{"formula": "YPtSb", "sg": "F-43m", "xc": "r²SCAN", "remark": "signs depend on the cell's orientation", "piezoelectric stress coefficient (e14) [C/m²]": 0.36}